Simulation summary

[r2SCAN] Mn2SnTe4 (space group Cmmm) (remark: not the ground state): ΔEf = -0.37 eV atom⁻¹
[HSE06] magnesium tin telluride (MgSnTe) (space group F-43m) (remark: doubtful: it includes the strain energy of another functional's geometry): ΔEf = 0.14 eV atom⁻¹
[PBEsol] Al2CNTi2 (space group Imm2): ΔEf = -0.62 eV atom⁻¹
[PET-OMAD-S (machine-learned potential)] magnesium cadmium zinc selenide (MgCdZnSe3) (space group R3m): ΔEf = -0.80 eV atom⁻¹
[RPA@r2SCAN] Nb2CSb MAX phase (space group P63/mmc): ΔEf = -0.52 eV atom⁻¹
[PBEsol] ordered Ge0.8Sn0.2 (space group C2/m): ΔEf = 0.03 eV atom⁻¹
[PET-MAD-S 1.6 (machine-learned potential)] Hg3SSe2 (space group Cmc2_1): ΔEf = -0.24 eV atom⁻¹
[r2SCAN+SOC] CdHg3S2SeTe (space group Cm): ΔEf = -0.35 eV atom⁻¹
[N12] BaNiGa (space group P63/mmc): ΔEf = -0.17 eV atom⁻¹
[HSE06] BiGaInP (space group P3m1): ΔEf = -0.16 eV atom⁻¹
[SG4] B4InNSb4 (space group R3m): ΔEf = 0.29 eV atom⁻¹
[optB86b-vdW] TiIrPdCu (space group F-43m): ΔEf = -0.50 eV atom⁻¹
[r2SCAN] Ti5Ga intermetallic (space group Cmmm) (remark: doubtful: it includes the strain energy of another functional's geometry): ΔEf = -0.20 eV atom⁻¹
[rVV10] hafnium zirconium platinum sulfide (HfZrPtS6) (space group P3m1): ΔEf = -1.29 eV atom⁻¹
[PBEsol] cesium rubidium bismuth fluoride (CsRb2BiF6) (space group R3): ΔEf = -2.65 eV atom⁻¹
[r2SCAN] CsRbLi2HfSe4 (space group P2): ΔEf = -1.53 eV atom⁻¹